According to r2SCAN+rVV10, La2Ir (P-3m1, trigonal) has an elastic constant (C11) of 73.6 GPa, an elastic constant (C12) of 29.3 GPa, an elastic constant (C13) of 15.1 GPa, an elastic constant (C33) of 24.1 GPa, an elastic constant (C44) of 5.5 GPa and an elastic constant (C14) of -3.6 GPa.